Computed values

V<sub>2</sub>CN [P4/mmm, No. 123], (110) surface, 4.1 Å thick layer by GGA-PBEsol => work function 3.85 eV
WSSe [C2/m], sheet, 1 layer by HSE06@PBE => electron affinity 3.30 eV
CoAgSb2 [P-3m1], (10-10) surface, 13.9 Å film by LDA => density of states within about 0.2 eV of the Fermi level 0.616 states/eV per atom
Mo<sub>2</sub>Si<sub>3</sub>C<sub>5</sub> [Imm2, No. 44] by PET-MAD-S 1.6 (machine-learned potential) => volume 11.3 Å³/atom
InGa<sub>3</sub>O<sub>6</sub> [Cm, No. 8], Ga-site Pb (site 2 of 3), Pb doping level: 11.1% by GGA-PBE => lattice constant a 12.88 Å, lattice constant b 3.223 Å, lattice constant c 6.196 Å, mean distance from the doped site to its 4 nearest neighbours 2.192 Å, change in volume per atom 4.677 %
cadmium telluride, (10-10)-cut slab, approximately 12 Å thick by SCAN => electron affinity 4.10 eV
SbSe<sub>3</sub> [P4/mmm, No. 123] by GGA-PBEsol (remark: doubtful) => mean Fermi velocity 10.58 10⁵ m/s
ZrTiGe<sub>2</sub>Si<sub>2</sub> [C2, No. 5], (100) surface, 8.7 Å thick layer by GGA-PBE => work function 4.00 eV
Ta<sub>6</sub>CN<sub>2</sub> [P312, No. 149], neutral C-on-N antisite (site 1 of 2), 27-atom cell, chemical potentials of the pure elements by PET-OMAD-S (machine-learned potential) => formation energy 1.26 eV
Ge<sub>4</sub>STe<sub>3</sub> [Cm, No. 8], Ge-site Ga (site 1 of 3), Ga doping level: 12.5% by r²SCAN => lattice constant a 11.86 Å, lattice constant b 8.099 Å, lattice constant c 4.429 Å, mean distance from the doped site to its nearest neighbour 2.541 Å, change in volume per atom -0.766 %
Pb2Sn2SeS5, sheet by rev-vdW-DF2 => mean distance to the nearest neighbour 2.656 Å, height between the outermost atoms 7.349 Å, lattice constant a 3.827 Å, lattice constant b 6.619 Å, mean distance from Se to its 3 nearest neighbours 2.757 Å, mean distance from S to its 3 nearest neighbours 2.650 Å
TiSiC2 [P63mc] by GGA-PBE (remark: doubtful) => static dielectric constant 19.3